Computed values

[r²SCAN] orthorhombic HfNbTa₂Ge₂ [Cmcm]: formation enthalpy = -0.51 eV per atom
[WC] tetragonal Be₂CdHgSe₄ [I4̄] (remark: doubtful: it includes the strain energy of another functional's geometry): formation enthalpy = -0.58 eV per atom